DFT results

Compound	Symmetry	Method	Electron m* (∥ b) [m0]	Effective mass of electrons along the crystallographic c axis [m0]
Ba2Pd(AsO4)2	C2/m	r2SCAN	0.81	24